At the r²SCAN level, hexagonal Ga3Ge in P63/mmc shows a calculated VBM–CBM gap of 0.00 eV.
According to HSE06, rhombohedral BaTiO3 in R3m (+1.6% biaxial strain in the (0001) plane, other dimensions held) has a calculated VBM–CBM gap of 4.16 eV. In the lab, BaTiO3 (perovskite) shows a band gap of 3.2 eV (approximate, undoped).
According to MACE-MPA-0 (machine-learned potential), CuMn4FeS8 in F-43m has a lowest zone-center optical phonon frequency (negative if imaginary) of 99.70 cm⁻¹.
At the GGA-PBE level, orthorhombic Zr2PbBaO6 in Pmm2 (+1.6% strain along [001], no Poisson relaxation) (remark: doubtful) shows a hole eff. mass (directional harmonic avg.) of 1.786 m₀.
According to LDA, Fe3PdPtNi in P3m1 (on the lattice of Fe3CoPtNi) (remark: doubtful) has a density of states N(E) averaged over approximately E_F ± 0.2 eV of 0.659 states/eV per atom.
According to r²SCAN, monoclinic Ta2AlLaS8 in C2 has a volume per atom of 23.0 Å³ per atom.
At the MACE-MPA-0+D3(BJ) (machine-learned potential) level, CsReS4 in I41/amd shows a K_0 of 20 GPa.
According to HSE06@PBE, Ga2B2N3P in Pmm2 has a calculated VBM–CBM gap of 2.29 eV.